At the PBEsol level, Sc₅BiSe₄ in Immm, orthorhombic (remark: without LO-TO splitting) shows an ω_max(Γ) of 291 cm^-1.
At the HSE06 level, TaPt6Sn in P4/mmm (remark: without LO-TO splitting) shows an ω_max(Γ) of 178 cm^-1.
According to rVV10, C14H8S6 in P21/c (at 2 GPa) (remark: without LO-TO splitting) has an ω_max(Γ) of 3213 cm^-1.
According to MACE-MPA-0 (machine-learned potential), V₇Pd₉ in I4/mmm, tetragonal (remark: without LO-TO splitting) has an ω_max(Γ) of 223 cm^-1.
According to MACE-MPA-0 (machine-learned potential), MoMnCrO₆ in P312, trigonal (remark: not the ground state; without LO-TO splitting) has an ω_max(Γ) of 723 cm^-1.
According to HSE06, HfPd₈ in I4/mmm, tetragonal (remark: without LO-TO splitting) has an ω_max(Γ) of 198 cm^-1.
According to PET-OMAD-S (machine-learned potential), Na2BeGeSb2 in P3m1 (remark: without LO-TO splitting) has an ω_max(Γ) of 549 cm^-1.
According to rVV10, InSb₅Te₉ in P3m1, trigonal (remark: without LO-TO splitting) has an ω_max(Γ) of 157 cm^-1.
According to PBEsol, La₁₂Pb₃Al in P4/mmm, tetragonal (remark: without LO-TO splitting) has an ω_max(Γ) of 180 cm^-1.
At the PET-MAD-S 1.6 (machine-learned potential) level, SnGe5Se5Te in P3m1 (remark: without LO-TO splitting) shows an ω_max(Γ) of 212 cm^-1.
According to optB88-vdW, BaSrPCl in R3m, rhombohedral (remark: without LO-TO splitting) has an ω_max(Γ) of 235 cm^-1.
At the MACE-MPA-0 (machine-learned potential) level, MnZn₄Cd₂ in I4/mmm, tetragonal (remark: not the ground state; without LO-TO splitting) shows an ω_max(Γ) of 203 cm^-1.
At the EAM (force field) level, Ta2Mo5 in I4/mmm (remark: without LO-TO splitting) shows an ω_max(Γ) of 233 cm^-1.
At the SevenNet-0 (machine-learned potential) level, silver copper sulfide (AgCuS) in Cmcm, orthorhombic ((001) in-plane biaxial strain of -1%) (remark: without LO-TO splitting) shows an ω_max(Γ) of 277 cm^-1.
According to HSE06, AlBN₂ in R3m, rhombohedral (in the GaBN₂ lattice) (remark: without LO-TO splitting) has an ω_max(Γ) of 993 cm^-1.
According to r²SCAN, Fe₂PtNiN in P4/mmm, tetragonal (remark: without LO-TO splitting) has an ω_max(Γ) of 628 cm^-1.